an O vacancy in amorphous InGaZnO4, 168-atom sample no. 5 | DD-PBE0 + transition-state theory with r2SCAN prefactors (remark: a learned potential made the glass; not checked against measurements; corrected for the glass's own relaxation) | activation energy for defect diffusion (charge +2, 100–400 °C) 1.19 eV | base-10 logarithm of the diffusivity prefactor D_0 in cm²/s in the +2 charge state, 100–400 °C -1.6